Simulation summary

Formula; System; Theory; Remark; Result
non-crystalline In–Ga–Zn oxide with [In]:[Ga]:[Zn] = 1:1:4; "Zn atom (neighbours O at 1.90, 1.96 and 1.96 Å; H at 1.71 Å; nearest metal Zn at 2.69 Å; 1.71 Å from the defect) at interstitial H (charge 0; as H on metal; nearest metals Zn at 1.7 Å, In at 2.0 Å, Zn at 2.7 Å, In at 2.8 Å and Zn at 3.2 Å)"; LAK on r2SCAN geometries; "a learned potential made the glass; the structure isn't a minimum in HSE06; this form is never the stable one in HSE06"; "s-channel spin population in the atom's projector augmented-wave sphere -0.010 electrons; p-projected spin density integrated over the atomic PAW sphere 0.000 electrons; l = 2 spin population in the atom's PAW augmentation sphere 0.060 electrons"
amorphous oxide of In and Ga in the atomic ratio 3:1; "In atom (neighbours O at 2.11, 2.19, 2.20, 2.22 and 2.40 Å; nearest metal In at 3.06 Å; 2.1 Å from the defect) with the most spin in its sphere at an O vacancy (charge +1; the missing O was bonded to 3 In and 1 Ga; nearest metals In at 2.1 Å, In at 2.1 Å, Ga at 2.4 Å, In at 2.6 Å and In at 3.6 Å)"; HSE06 on r2SCAN geometries; "a learned potential made the glass; it may ionize in a larger cell; this form is never the stable one in HSE06"; "s-channel spin population in the atom's projector augmented-wave sphere 0.086 electrons; p-projected spin density integrated over the atomic PAW sphere 0.051 electrons; l = 2 spin population in the atom's PAW augmentation sphere 0.009 electrons"
amorphous oxide of In and Zn in the atomic ratio 1:2; "O atom (neighbours Zn at 1.88 Å (which has 3 O), Zn at 2.01 Å (5 O), Zn at 2.12 Å (4 O), In at 2.16 Å (5 O); 2.63 Å from the defect) at interstitial H (charge 0; as H on metal; nearest metals Zn at 1.7 Å, In at 2.2 Å, Zn at 2.3 Å, Zn at 2.7 Å and In at 3.2 Å)"; HSE06 on r2SCAN geometries; "a learned potential made the glass; the structure isn't a minimum in HSE06; this form is never the stable one in HSE06"; "s-channel spin population in the atom's projector augmented-wave sphere 0.002 electrons; p-projected spin density integrated over the atomic PAW sphere 0.105 electrons"
amorphous oxide of In and Zn in the atomic ratio 1:3; "In atom (neighbours O at 2.09, 2.13, 2.14, 2.16 and 2.22 Å; nearest metal Zn at 2.96 Å; 4.01 Å from the defect) at interstitial H (charge 0; as H on metal; nearest metals Zn at 1.7 Å, Zn at 2.0 Å, Zn at 2.2 Å, Zn at 2.7 Å and Zn at 2.8 Å)"; LAK on r2SCAN geometries; "a learned potential made the glass; the structure isn't a minimum in HSE06; this form is never the stable one in HSE06"; "s-channel spin population in the atom's projector augmented-wave sphere -0.002 electrons; p-projected spin density integrated over the atomic PAW sphere 0.000 electrons; l = 2 spin population in the atom's PAW augmentation sphere 0.002 electrons"
amorphous In-Ga-Zn oxide (In:Ga:Zn = 1:3:2); "In atom (neighbours O at 2.06, 2.09, 2.22, 2.36 and 2.42 Å; nearest metal Zn at 2.93 Å; 2.07 Å from the defect) with the most spin in its sphere at an O vacancy (charge +1; the missing O was bonded to 2 In, 1 Ga and 1 Zn; nearest metals In at 2.1 Å, Zn at 2.2 Å, In at 2.4 Å, Ga at 3.0 Å and Zn at 3.1 Å)"; HSE06 on r2SCAN geometries; "a learned potential made the glass; this form is never the stable one in HSE06"; "s-channel spin population in the atom's projector augmented-wave sphere 0.093 electrons; p-projected spin density integrated over the atomic PAW sphere 0.048 electrons; l = 2 spin population in the atom's PAW augmentation sphere 0.009 electrons"
amorphous oxide of Ga and Zn in the atomic ratio 1:5; "O atom (neighbours Ga at 1.85 Å (which has 4 O), Zn at 1.90 Å (4 O), Zn at 1.92 Å (3 O); 2.45 Å from the defect) at interstitial H (charge 0; as H on metal; nearest metals Zn at 1.6 Å, Zn at 1.7 Å, Zn at 2.6 Å, Zn at 2.7 Å and Ga at 3.3 Å)"; DFT (r2SCAN); "a learned potential made the glass; the structure isn't a minimum in HSE06; this form is never the stable one in HSE06"; "s-channel spin population in the atom's projector augmented-wave sphere 0.002 electrons; p-projected spin density integrated over the atomic PAW sphere 0.068 electrons"
amorphous In-Ga-Zn oxide (In:Ga:Zn = 1:3:6); "O atom (neighbours Ga at 1.81 Å (which has 3 O), Ga at 1.86 Å (5 O), Zn at 2.00 Å (4 O); 3.15 Å from the defect) at an O vacancy (charge +1; the missing O was bonded to 2 Ga and 1 Zn; nearest metals Ga at 1.6 Å, Ga at 1.8 Å, Zn at 2.5 Å, Ga at 3.4 Å and Zn at 3.5 Å)"; LAK on r2SCAN geometries; "a learned potential made the glass; this form is never the stable one in HSE06"; "s-channel spin population in the atom's projector augmented-wave sphere 0.002 electrons; p-projected spin density integrated over the atomic PAW sphere 0.063 electrons"
non-crystalline In–Ga–Zn oxide with [In]:[Ga]:[Zn] = 3:1:2; "In atom (neighbours O at 2.03, 2.04, 2.08, 2.24 and 2.30 Å; nearest metal Zn at 3.01 Å; 5.35 Å from the defect) at an O vacancy (charge +1; the missing O was bonded to 1 In, 1 Ga and 2 Zn; nearest metals Ga at 1.9 Å, Zn at 2.0 Å, Zn at 2.4 Å, In at 2.6 Å and In at 3.4 Å)"; LAK on r2SCAN geometries; "a learned potential made the glass; this form is never the stable one in HSE06"; "s-channel spin population in the atom's projector augmented-wave sphere 0.002 electrons; p-projected spin density integrated over the atomic PAW sphere 0.001 electrons; l = 2 spin population in the atom's PAW augmentation sphere 0.000 electrons"